Simulation summary

We ran HSE on a complex of a Ta-for-Hf substitution and a Sr-for-Hf substitution in HfO$_{2}$ [Pca2$_{1}$, orthorhombic] (most stable geometry for each charge state) (remark: not checked against measurements) and found that its transition level above valence band (-1/-2) is 4.98 eV, its pressure coefficient of the transition level's height above the valence band (-1/-2) is 15 meV/GPa and its pressure coefficient of the transition level's depth below the conduction band (-1/-2) is -6 meV/GPa. When a Cu-for-Ga substitution in GaAs (μ$_{tot}$(q = -1) = 1 μB, μ$_{tot}$(q = -2) = 0 μB) is calculated with r²SCAN (remark: this method missed its lab check), the transition level above valence band (-1/-2) is 0.45 eV and the transition level below conduction band (-1/-2) is 0.51 eV. Experimentally, GaAs (F-43m) has a defect level above the valence band of 0.44 eV (for Cu, substitutional, double acceptor, second acceptor level (Cu2-)) and a defect level above the valence band of 0.156 eV (for Cu, acceptor, Ga site, described as doubly ionized acceptor). When a complex of Te at a substitutional site and Bi at a substitutional site in Si (most stable geometry for each charge state) is calculated with r²SCAN (remark: the pair may not be bound; one charge would lose its carrier to a band), the transition level above valence band (+3/+1) is -0.12 eV, the pressure coefficient of the transition level's height above the valence band (+3/+1) is -8 meV/GPa and the pressure coefficient of the transition level's depth below the conduction band (+3/+1) is -9 meV/GPa. We ran r²SCAN on Cl on C's site next to P on Si's site in 4H-SiC [P63mc] (in its lowest form at each charge) (remark: not checked against measurements) and found that its transition level above valence band (+1/0) is 2.05 eV, its pressure coefficient of the transition level's height above the valence band (+1/0) is 5 meV/GPa and its pressure coefficient of the transition level's depth below the conduction band (+1/0) is -3 meV/GPa.